compound, case, method, remark, "Ec,int from the path's maximum slope, forward direction [MV/cm]", "backward-switching intrinsic Ec, from the steepest gradient of the energy–polarization path [MV/cm]"
"La,Y-codoped polar orthorhombic (Pca2_1) ZrO₂ with La on 3.12% and Y on 3.12% of the cation sites and compensating vacancies on 1.56% of the O sites", "stress-free, one quasi-random Zr30LaYO63 cell, uniform polarization reversal with oxygen crossing the cation planes, through Pbcm", LDA, the same calculation in r2SCAN+rVV10 missed its lab check; real films switch at far lower fields, 14.9, 15.4
polar orthorhombic (Pca21) Hf₀.₅Zr₀.₅O₂ with Er on 12.5% of the cation sites and compensating vacancies on 3.12% of the O sites, "stress-free, one quasi-random Hf14Zr14Er4O62 cell, uniform polarization reversal with oxygen crossing the cation planes, through Pbcm", r²SCAN, the same calculation in r2SCAN+rVV10 missed its lab check; real films switch at far lower fields, 23.5, 29.7
polar orthorhombic (Pca21) HfO₂ with Gd on 6.25% of the cation sites and compensating vacancies on 1.56% of the O sites, "stress-free, one quasi-random Hf30Gd2O63 cell, uniform polarization reversal with the polar and spacer layers swapping roles", r²SCAN, the same calculation in r2SCAN+rVV10 missed its lab check; another path to the same state is lower; real films switch at far lower fields, 13.3, 11.0
wurtzite-type AlN with calcium substituted on 8.33% and zirconium on 8.33% of the cation sites, "stress-free, one quasi-random Al40Ca4Zr4N48 cell, uniform polarization reversal through the layered hexagonal structure", LDA, the same calculation in r2SCAN+rVV10 missed its lab check; real films switch at far lower fields, 20.1, 18.3
"B4-type AlN with 25% of its cation sites occupied by In, columnar dopant ordering along the c axis", "stress-free, Al36In12N48 cell, uniform polarization reversal through the layered hexagonal structure", LDA, the same calculation in r2SCAN+rVV10 missed its lab check; real films switch at far lower fields, 37.2, 37.1
boron-doped wurtzite GaN (4.17% of cation sites), "(0001) film at -2% biaxial strain, one quasi-random Ga46B2N48 cell, uniform polarization reversal through the layered hexagonal structure", LDA, the same calculation in r2SCAN+rVV10 missed its lab check; real films switch at far lower fields, 51.6, 51.7
"Y,Sc-codoped polar orthorhombic (Pca2_1) HfO₂ with Y on 6.25% and Sc on 6.25% of the cation sites and compensating vacancies on 3.12% of the O sites", "stress-free, one quasi-random Hf28Y2Sc2O62 cell, uniform polarization reversal through the tetragonal structure", r²SCAN+rVV10, this method missed its lab check; real films switch at far lower fields, 10.2, 7.9
Pca2_1 ZrO₂:Y with 6.25% Y on the cation sublattice and 1.56% compensating plus 1.56% uncompensated V_O on the O sublattice, "stress-free, one quasi-random Zr30Y2O62 cell, uniform polarization reversal with the polar and spacer layers swapping roles", r²SCAN+rVV10, this method missed its lab check; real films switch at far lower fields, 7.1, 6.8